{"formula": "rutile titanium dioxide", "case": "uniaxial strain ∥ [001]: +1%", "xc": "PBE", "strain averaged over the two transverse directions [%]": -0.345}
{"formula": "TiSi3C4", "sg": "P-4m2, No. 115", "case": "uniaxial strain ∥ [001]: -1.2%", "xc": "PBEsol", "strain averaged over the two transverse directions [%]": 0.361}
{"formula": "chalcopyrite CuInSe2", "sg": "I-42d", "case": "+1% uniaxial strain along [001]", "xc": "PBE", "remark": "doubtful", "strain averaged over the two transverse directions [%]": -0.388}
{"formula": "Ta5NbN6", "sg": "P-6, No. 174", "case": "uniaxial strain ∥ [11-20]: -2.4%", "xc": "PBEsol", "strain averaged over the two transverse directions [%]": 0.656}
{"formula": "TaGaP", "sg": "P-62m, No. 189", "case": "uniaxial strain ∥ [0001]: +1%", "xc": "PBEsol", "strain averaged over the two transverse directions [%]": -0.308}
{"formula": "PbSiGe2", "sg": "P3m1, No. 156", "case": "uniaxial strain ∥ [0001]: -1.5%", "xc": "r2SCAN", "strain averaged over the two transverse directions [%]": 0.280}
{"formula": "NiAs-type molybdenum mononitride", "case": "uniaxial strain ∥ [1-100]: -1.5%", "xc": "PBE", "strain averaged over the two transverse directions [%]": 0.365}
{"formula": "GaBNAs", "sg": "P-6m2, No. 187", "case": "uniaxial strain ∥ [11-20]: -1%", "xc": "PBE+D3(BJ)", "strain averaged over the two transverse directions [%]": 0.165}
{"formula": "MnFe2Ni2", "sg": "P4/mmm", "case": "-0.75% uniaxial strain along [001]", "xc": "PBE", "remark": "doubtful", "strain averaged over the two transverse directions [%]": 0.385}
{"formula": "SiO2 (silica)", "sg": "Pna2_1, No. 33", "case": "uniaxial strain ∥ [001]: +2.4%", "xc": "PBEsol", "strain averaged over the two transverse directions [%]": -0.143}
{"formula": "paraelectric LiNbO3", "sg": "R-3c", "case": "+2% uniaxial strain along [1-100]", "xc": "PBEsol", "strain averaged over the two transverse directions [%]": -0.484}
{"formula": "Al4As3PO16", "sg": "I-4, No. 82", "case": "uniaxial strain ∥ [001]: -3%", "xc": "PBE", "strain averaged over the two transverse directions [%]": 1.127}